HSE06 on r²SCAN geometries predicts that an In atom (bonded to 6 O; 3.03 Å from the defect) at interstitial H (charge -1; as a hydroxyl; nearest metals Zn at 2.6 Å, In at 2.6 Å, In at 2.9 Å, In at 2.9 Å and In at 3.0 Å) in a-In–Ga–Zn–O with cation ratio In:Ga:Zn = 2:1:2 (remark: such values missed their lab check, which had only other elements; a learned potential made the glass; it may ionize in a larger cell; metals trap two of the electrons, and in HSE06 such forms are almost never as stable as charge +1) has a ¹¹⁵In quadrupolar coupling constant C_Q of 218 MHz.